Simulation summary

We ran LAK on r2SCAN geometries on Ge-doped GaN (P63mc, 2.08% of N sites substituted, 9.2×10²⁰ cm⁻³) (without spin-orbit coupling, periodic arrangement of neutral dopant atoms, undoped bulk r2SCAN cell dimensions) (remark: not checked against measurements; the valence band edge is ill-defined) and found that its computed mean energy of the minority-spin Ge p level in the gap (above the valence band edge) is 1.06 eV, its computed bottom of the minority-spin Ge p level in the gap (above the valence band edge) is 0.79 eV, its computed top of the minority-spin Ge p level in the gap (above the valence band edge) is 1.24 eV, its filling of the minority-spin Ge p level in the gap is 66 % and its share on Ge of the minority-spin Ge p level in the gap is 30 %.
When Si-O bond breaking by H2O, with assistance from H₂SO₄, in the water-solvated Si(OH)₂F-OSi(OH)₃ cluster model of SiO₂ (microsolvated by 3 additional H2O, c(preassociated etchant) = 1 mol/L, associative path) is calculated with LC-ωPBE-D3(BJ)/SMD//B3LYP-D4 (remark: this method missed its lab check), the G_rel of the reactant complex (RC) at 25 °C, with the infinitely separated reactants set to zero is 5.8 kJ mol⁻¹, the ΔG‡(TS1) vs. separated reactants (Si–O formation, 25 °C) is 56.2 kJ mol⁻¹, the Gibbs free energy at 25 °C of adduct intermediate Int1 referenced to the infinitely separated reactants is 40.9 kJ mol⁻¹, the free energy of the hydrogen-transfer transition state TS2 with respect to the isolated reactants at 25 °C is 59.5 kJ mol⁻¹, the Gibbs energy ΔG of the 2nd intermediate (addition complex) relative to the infinitely separated reactants at 25 °C is 50.7 kJ mol⁻¹ and the Gibbs energy ΔG of transition state 3 (hydrogen transfer step) with respect to infinitely separated reactants at 25 °C is 53.9 kJ mol⁻¹.
When one impact of a neutral 5 eV H atom on p(2×2) asymmetric-dimer model of clean Si(100) (normal incidence, impact parameters 1.79 Å to top-layer Si and 0.84 Å to Si at depth 1.4 Å, slab at 0 K, depth measured from the topmost host atom, positive inward) is calculated with r2SCAN molecular dynamics (remark: the total energy wasn't well conserved; one trajectory, not a mean), the total kinetic energy of the slab atoms after 104.1 fs is 1.13 eV and the total kinetic energy of the slab atoms after 146.2 fs is 0.95 eV.
When Fe_Sr in tausonite (SrTiO₃) (under the most favourable growth conditions for the dopant, Δμ_Fe = 0 eV and Δμ_Sr = -4.37 eV relative to the elemental phases) is calculated with r2SCAN with HSE06 band edges (remark: not checked against measurements), the energy of formation for net charge +2 with the electron chemical potential at the VBM is -2.17 eV, the energy of formation for net charge +1 with the electron chemical potential at the VBM is -0.94 eV, the energy of formation for net charge 0 with the electron chemical potential at the VBM is 1.33 eV, the energy of formation for net charge -1 with the electron chemical potential at the VBM is 4.48 eV and the defect formation energy at mid-gap is 0.73 eV.
We ran PBEsol + SOC + Landauer transport on the (314̄2) twin boundary of HCP Os (remark: the same calculation in r2SCAN missed its lab check) and found that its specific resistance (resistance × area) is 1.38 fΩ m², its mean electron reflectance is 62.3 % and its Landauer conductance divided by cross-sectional area is 0.4511 ×10¹⁵ S/m².
When an O atom (bonded to 2 Ga and 1 Zn; 2.91 Å from the defect) at an O vacancy holding one H (charge -1; as H on metal; the missing O was bonded to 2 Ga and 2 Zn; nearest metals Ga at 1.4 Å, Ga at 1.7 Å, Ga at 2.1 Å, Ga at 3.0 Å and Ga at 3.6 Å) in amorphous GaZnO_x (Ga/Zn = 5/1) is calculated with LAK on r2SCAN geometries (remark: such values missed their lab check; a learned potential made the glass; metals trap two of the electrons, and in HSE06 such forms are almost never as stable as charge +1), the ¹⁷O quadrupole coupling C_Q (eQV_zz/h) is 3.83 MHz.
When cation-codoped polar orthorhombic ZrO₂ containing Gd (3.12% of cation sites) and Nb (3.12% of cation sites) (stress-free, single Zr₃₀GdNbO₆₄ special quasirandom structure, collective polarization reversal through the nonpolar tetragonal intermediate) is calculated with r2SCAN+rVV10 (remark: not checked against measurements), the switching barrier E_b is 36.5 meV per formula unit, the relative energy of the reversed state (initial state = 0, dopants not redistributed) is -2.4 meV per formula unit and the half the switched polarization along c is 53.4 μC/cm2.
We ran r2SCAN meta-GGA on a free-standing 0.55 nm diameter [001] nanowire of TiSi2 (Cmcm) (6 atoms per repeat, as Ti2Si4, 300 K, current along the wire) (remark: not checked against measurements; magnetic here, unlike the bulk, perhaps spuriously) and found that its G_ball is 2.43 G₀, its G_ballistic/A is 0.790 ×10¹⁵ S/m², its area-normalized ballistic conductance relative to bulk is 2.11, its conductivity relative to bulk at the same constant relaxation time is 1.86 and its G↑/(G↑ + G↓) in the ballistic limit (↑ = majority spin) is 79 %.